{"compound": "KLiS (potassium lithium sulfide)", "space_group": "#194", "system": "Br substituting for S (Br_S), 1 in 8", "method": "r²SCAN", "energy of substitution [eV]": 1.57}